Simulation summary

Within ωB97M-V/SMD//B3LYP-D4 with no outer waters, [Hg(C2H4NO2)2(H2O)2] in aqueous solution (distorted octahedral, singlet, ligand bound by 2 amine N and 2 carboxyl O; ligand, in any protonation state: glycinate) is found to have a q_IAO(Hg) of 1.37 e, a mean intrinsic atomic orbital charge per glycinate ligand of -0.71 e, a ⟨q_IAO⟩ of the H₂O ligands of 0.02 e and a partial charge on the most positive H atom from intrinsic atomic orbital analysis of 0.418 e.